DFT results

PBEsol gives an ordered Ta0.5Nb0.5N(11-20) slab (space group P-6m2, No. 187) (t_film = 8.9 Å) a work function of 4.05 eV.
r2SCAN+D3(BJ)-ATM gives a δ-SnAu(10-10) slab (space group P63/mmc, No. 194) (t_film = 3.8 Å) a work function of 4.45 eV.
PBE predicts that a WGeSi(110) slab (space group I4mm, No. 107) (t_film = 11.6 Å) has a work function of 4.34 eV.
PBEsol predicts that a W2Ta(001) slab (space group Fmmm, No. 69) (t_film = 13.5 Å) has a work function of 4.89 eV.
PBE predicts that a WTa4C5(010) slab (space group Immm, No. 71) (t_film = 6.6 Å) has a work function of 3.63 eV.
PBEsol gives a Pb2Ru(100) slab (space group P42/mnm, No. 136) (t_film = 6.7 Å) a work function of 4.05 eV.
PW91 predicts that the (010) surface of Au3Ag (space group C2/m) (4.3 Å film) has a work function of 4.74 eV.
LDA predicts that a CSi3(11-20) slab (space group P3m1, No. 156) (t_film = 5.1 Å) has a work function of 5.23 eV.